{"formula": "gaseous ZnCl2(PH3)", "xc": "PBE0-D3(BJ)", "μ [D]": 5.62, "energy of the highest-lying occupied molecular orbital [eV]": -8.18, "calculated ΔE_HOMO-LUMO [eV]": 6.91, "ZPE [kJ/mol]": 75.0, "standard molar entropy S°_m(298 K) [J/(mol K)]": 382, "harmonic wavenumber of the strongest infrared band [cm^-1]": 452}
{"formula": "rhodium aluminide (RhAl)", "sg": "Pm-3m", "case": "Rh randomly substituted for Al, 6.1 defects per 100 lattice sites, i.e. 12% of the Al sublattice", "xc": "r2SCAN on PBEsol geometries", "density of states at the Fermi level [states/(eV atom)]": 0.53}
{"formula": "amorphous InGaZnO4 (cooled at 3 K/ps)", "case": "O vacancy (charge +1; the missing O was bonded to 1 In, 1 Ga and 2 Zn; nearest metals Ga at 1.6 Å, In at 2.1 Å, Zn at 2.5 Å, Zn at 2.5 Å and Zn at 3.7 Å)", "xc": "DFT-HSE06", "remark": "not checked against measurements; a learned potential made the glass", "energy with respect to the mean of the two adjacent charge states (positive means this state is never stable) [eV]": 0.56}
{"formula": "the gas-phase ligand exchange CuI + BH3 → CuH + BH2I", "xc": "ωB97M-V//ωB97X-D3(BJ)", "remark": "not checked against measurements", "enthalpy change of the reaction at 298 K [kJ/mol]": 91.2, "Gibbs free energy of reaction at 100 °C and 1 bar [kJ/mol]": 88.8, "Gibbs free energy of reaction at 200 °C and 1 bar [kJ/mol]": 88.2, "Gibbs free energy of reaction at 300 °C and 1 bar [kJ/mol]": 87.4, "Gibbs free energy of reaction at 400 °C and 1 bar [kJ/mol]": 86.6}
{"formula": "Rh6 cluster adsorbed on clean MgO(100)", "case": "unreacted on the surface", "xc": "DFT-PBEsol", "remark": "the same calculation in r2SCAN+rVV10 missed its lab check; the program warned about an electronic state", "energy of the heaped or upright form less the flat-lying form [eV]": -2.47}
{"formula": "Nb(110) with 3.3 F per nm² on its terrace", "case": "etch step *NbOF + *F → NbOF2(g) (the Nb is an adatom, and takes F from the terrace), 1.23 nm² cell", "xc": "r2SCAN+rVV10", "remark": "its electronic state is in doubt", "ZPVE correction to the reaction barrier [eV]": -0.01}
{"formula": "aqueous [IrCl2(H2O)4]²⁺", "case": "octahedral, doublet", "xc": "B3LYP-D4/C-PCM with no outer waters", "bond length d(Ir-Cl) [angstrom]": 2.264, "min. Ir–water bond length [angstrom]": 2.055, "longest Ir–O(H2O) bond [angstrom]": 2.074}
{"formula": "rutile TiO2(110) after surface fluorination to a terminal F coverage of 5.2/nm² and a bridging F coverage of 5.2/nm²", "case": "etch step *TiF2 + HCl(g) → *TiF2-Cl + H (on 1 O) (HCl splitting its H-Cl bond), 1.15 nm² cell, site where one titanium atom initially has bonds of 1.86, 1.90, 1.90 and 2.02 Å to oxygen and 1.97 and 1.97 Å to fluorine", "xc": "r2SCAN+rVV10", "remark": "not checked against measurements; sensitive to the slab's thickness; the surface is metastable, as it has a lower form", "adsorption energy of the reactant in the initial state, negative when bound [eV]": -0.22}
{"formula": "gaseous PtF3", "case": "name: platinum trifluoride", "xc": "ωB97M-V without VV10//ωB97X-D3(BJ)", "remark": "not checked against measurements", "isotropic static electronic polarizability [Å3]": 5.65}
{"formula": "Cu2O(100) with bridging OH at an areal density of 5.6/nm², standing in for copper's native oxide", "case": "reaction Ru(tmm)(CO)3 → Ru(tmm)(CO)2* + CO (Ru(tmm)(CO)3 = tricarbonyl(trimethylenemethane)ruthenium) at a full inhibitor layer of acetylacetone (enol) (bound by Hacac + OH* → C5H7O2* + H2O; 2.8 per nm²), less one molecule per cell,, supercell area of 1.43 nm²", "xc": "r2SCAN+rVV10", "remark": "not checked against measurements; from a constrained structure, not a true saddle", "saddle-point energy relative to the isolated reactants [eV]": 0.83, "transition-state energy relative to the adsorbed state [eV]": 1.47, "ΔE_TS = E_TS(with inhibitor) − E_TS(without inhibitor), best site on each surface [eV]": 0.37}
{"formula": "V_O + H near the interface of a-Al2O3 on a-SiO2", "case": "in the amorphous Al2O3, 1.2 Å away from interface 1", "xc": "DFT-r2SCAN", "remark": "one site in one model; a nearby site is lower; a lower state of another sort isn't counted; includes a wider rearrangement of the stack; a lower structure may be missing; not checked against measurements", "energy gain on capture of a free H atom (positive if bound), Fermi level at the centre of the a-Al2O3 gap [eV]": 2.94}
{"formula": "sinoite (disilicon dinitride oxide)", "case": "substitutional fluorine on the oxygen site complexed with a hydrogen interstitial defect (F_O–H_i), charge -1, spin 1/2, about Cs symmetry, nucleus: Si with 1 H at 1.76 Å, 3 N at 1.79 to 1.81 Å, 1 F at 1.90 Å and 1 Si at 2.47 Å, with the most spin, mean of 2 alike", "xc": "DD-PBE0 on HSE06 geometries", "remark": "this charge is never the stable one; the isotropic part lacks core polarization", "²⁹Si isotropic hyperfine coupling constant [MHz]": -275, "b(²⁹Si) (A∥ = a + 2b) [MHz]": -24.1}